PBE gives Sc2Ga2SiO8 [C2/m] a conduction-band effective mass of 0.45 m0.